DFT results

compound & symmetry & functional & magnetic moment [μB per atom] \\
\hline
ScTi3Sn7SbO16 & P1 & r²SCAN & 0.00 \\